Calculated properties

crystal	symmetry	method	volume [A^3/atom]
KLaNb2O6	P4/mmm, #123	PET-MAD-S 1.6 (machine-learned potential)	13.1